First-principles data

| Crystal | Space group | System | Theory | Remark | ΔHf [eV atom⁻¹] |
|---|---|---|---|---|---|
| intermetallic Zr2Rh2Au | P4/mbm, #127 | - | optB86b-vdW | doubtful: it includes the strain energy of another functional's geometry | -0.72 |
| intermetallic TiIrPt | P63/mmc, #194 | - | DFT (LDA) | doubtful: it includes the strain energy of another functional's geometry | -0.78 |
| B5P2AsSb2 | C2, #5 | - | SCAN | doubtful: it includes the strain energy of another functional's geometry | -0.01 |
| Ti3Zn2N (titanium zinc nitride) | P4132, #213 | - | vdW-DF3-opt2 | doubtful: it includes the strain energy of another functional's geometry | -0.84 |
| La4Ti3O12 (lanthanum titanium oxide) | R-3, #148 | - | DFT (r2SCAN) | - | -3.71 |
| Ti2FePtSb2 (titanium iron platinum antimonide) | I-42d, #122 | - | r2SCAN+rVV10 | - | -0.70 |
| Rh4NiZnIn2 | P4/mmm | - | TM | doubtful: it includes the strain energy of another functional's geometry | -0.33 |
| Li3Ag2O4 (lithium silver oxide) | C2/m, #12 | - | AM05 | - | -1.05 |
| intermetallic MgYSc4 | P4/mmm, #123 | - | DFT-PBEsol | - | 0.02 |
| ordered Hf0.75Ti0.25SSe | Cm, #8 | ultrathin sheet, 1 layer | PET-OMAD-S+D3(BJ) (machine-learned potential) | - | -1.28 |
| HfTaNb4B8 | C2/m | - | PET-OMat-S (machine-learned potential) | - | -0.81 |
| intermetallic Sr3MgIn | Cmcm, #63 | - | r2SCAN+SOC | doubtful: it includes the strain energy of another functional's geometry | -0.27 |
| LaPd7As2 | I4/mmm | - | DFT-PBEsol | - | -0.53 |
| RbCaCl3 (rubidium calcium trichloride) | P4/mbm, #127 | - | WC | - | -2.47 |
| LaZnSi (lanthanum zinc silicide) | P-6m2, #187 | - | PET-OMAD-S (machine-learned potential) | - | -0.62 |
| ordered Cd0.2Zn0.8S0.6Te0.4 | Imm2, #44 | - | DFT (r2SCAN) | - | -0.74 |